Calculated properties

clean m-HfO2(001), Cl atom (in Cl4Si2; bonded to Si; one of 4 alike) of reacted Si2Cl6 (split into Cl4Si2 (on O) and 2 × Cl (on Hf)), surface coverage 0.95 nm⁻² by HSE06 ΔSCF on r2SCAN+rVV10 geometries (remark: not checked against measurements; the surface is metastable, as it has a lower form; other products may be lower) => Cl 2p3/2 core-level shift (CLS) from the line of Cl bound to Si in gas-phase Si2Cl6 -1.89 eV